Crystal  Symmetry  System  Method  Remark  Result
RhGa4  P-421c  (001) surface, 9.7 Å film  HSE06  doubtful  N(E) within ~0.2 eV of EF 0.193 states/eV per atom
monoclinic Sr2Bi2O2S3  C2/m, #12  -  PBEsol  -  lowest q = 0 optical phonon frequency ν_opt (minus sign if imaginary) 54.58 cm⁻¹
orthorhombic K2CuNbSe4 (100) surface  Fddd, #70  7.1 Å thick  r²SCAN  doubtful: a missing or small moment may come from starting with too little spin, or none  γ_surf 0.94 J m⁻²
orthorhombic WRh (100) surface  Pmma, #51  6.6 Å thick  PET-MAD-S 1.6 (machine-learned potential)  -  γ_surf 2.86 J m⁻²
cubic MgScPdNi  F-43m, #216  neutral palladium-on-scandium antisite, cell size N_atoms = 32  r²SCAN+rVV10  -  N(E) within ~0.4 eV of EF 0.548 states/eV per atom
FeAsSe  P21/c  -  HSE06  -  ΔHf -0.10 eV/atom
LaBr3  -  thin (0001)-oriented layer, ca. 11 Å thick, outermost bromine exchanged for chlorine  LDA  -  IP 6.47 eV
cubic BeCd3Se4  P-43m, #215  thallium replacing cadmium, on 1 of 12 sublattice sites  WC  doubtful: the moment doesn't fit the electron count, so bands are partly filled on this k-mesh  total magnetic moment per cell 0.840 Bohr magnetons; maximum spin magnetic moment on a single atom 0.115 Bohr magnetons
rhombohedral LaYS2 (11-20) surface  R-3m, #166  3.9 Å thick  r²SCAN  doubtful  N(E) within ~0.2 eV of EF 0.966 states/eV per atom
monoclinic Ti5Nb2 (001) surface  C2/c, #15  5.4 Å thick  r²SCAN  -  average nearest-neighbour interatomic distance 2.640 Å; shortest interatomic distance 2.598 Å
orthorhombic Fe5CoPt4  Pmmm, #47  -  r²SCAN  -  ΔHf -0.27 eV/atom
monoclinic Ti8C4O3  C2/m, #12  neutral native carbon interstitial, relative to the pure elements, supercell of 30 atoms  mBEEF  doubtful: it includes the strain energy of another functional's geometry  defect formation enthalpy ΔHf -1.94 eV